Q: What does optB86b-vdW give for NiPtSi2 (Pmn21)?
A: The density of electronic states g(E) within roughly 0.4 eV on either side of the Fermi level is 0.291 states/eV per atom.

Task: estimate the PBEsol result for the (010) surface of TiMo3 (Cmmm) (9.0 Å film) (remark: doubtful).
Answer: density of electronic states g(E) within roughly 0.2 eV on either side of the Fermi level 1.105 states/eV per atom